{"compound": "Ru2NbCN2", "space_group": "#6", "method": "PBEsol", "average first-shell bond length around the Ru site [Å]": 2.088}